Compound, Symmetry, Case, Functional, Remark, WF [eV], measured
rock-salt SnSe, Fm-3m, "(110) surface, 14.9 Å film", DFT (r2SCAN), -, 4.13, SnSe (Pnma): work function 3.9 eV
GeSb₂Se₄, -, "neutral Ge antisite on the Se site (GeSe) (site 4 of 4) in a sheet, 28-atom host supercell", DFT (LDA), doubtful, 5.21, -